DFT results

1. Ga2PdMn [P4/mmm, no. 123], (110) facet, 3.9 Å thick layer: PET-OMat-S (machine-learned potential) E_surf 1.05 J m⁻²
2. Ca3TeO6 [P21/c], P substituting for O (site 2 of 3), 1 in 24: r2SCAN meta-GGA ΔE_sub 6.73 eV